First-principles data

ZrLu₂O₅ in #15 was studied in DD-r2SCANH with spin-orbit coupling, where its computed band gap Eg equals 6.96 eV. Within DFT (r2SCAN), Ti₈N₅ in #115 is found to have an elongation of the equilibrium crystal shape of 1.01, an equilibrium morphology flatness of 1, a largest {hkl} Wulff area fraction of 65 %, a mean specific surface energy of the Wulff polyhedron of 1.828 J m-2 and a 5 nm particle formation energy of -1.388 eV atom⁻¹. Within r2SCAN+rVV10, BiP5 in P21/m is found to have an atomic volume of 21.7 Å^3/atom. Ru2P in Pnma was studied in DFT (r2SCAN), where its formation energy from the elements equals -0.44 eV atom⁻¹.